With r2SCAN+rVV10, we obtain for PdSiSe3 in C2/m (+2% uniaxial strain along [100]) a lattice constant a of 14.91 Å, a b lattice parameter of 3.580 Å, a c of 9.421 Å, a ρ$_{calc}$ of 5.101 g/cm3, a mean nearest-neighbour distance of 2.323 Å and a minimum first-shell distance around Si of 2.286 Å.

With LDA, we obtain for Ag5Cu3 in I4mm (-1% uniaxial strain along [100]) a mean density of states in a window of roughly ±0.2 eV centred on E$_{F}$ of 0.252 states/eV per atom.